DFT results

Within the study of doping limits (r2SCAN, against HSE06's band edges), ZnAl2GeN4 (Pmn21) is found to have a p-type doping limit above the VBM of 2.08 eV and an n-type doping limit below the conduction band minimum of 1.41 eV.
Within r2SCAN+rVV10, BiScS3 (R3c) (remark: no self-trapped carrier was found) is found to have an EST(h⁺) of 0.00 eV.